Calculated properties

With r2SCAN, we obtain for Ta4GaSi (I422, #97) a crystallographic density Dx of 13.88 g/cm^3, an E_compound − E_competing phases of 25 meV per atom, an energy of cohesion of 7.01 eV per atom and a Fermi-level density of states of 0.48 per eV per atom.

With r2SCAN, we obtain for MgPd3Ga2 (P-3m1) a crystallographic density Dx of 9.04 g/cm^3, an E_compound − E_competing phases of 24 meV per atom, an energy of cohesion of 3.95 eV per atom and a Fermi-level density of states of 0.36 per eV per atom.